DFT results

When substitutional O on N sites at the (10-12) twin boundary of WC-type TaN (one solute per 0.69 nm² of boundary area) is calculated with DFT (PBEsol) (remark: not checked against measurements), the segregation energy from a substitutional site in bulk TaN (negative if bound) (most stable site) is -1.18 eV.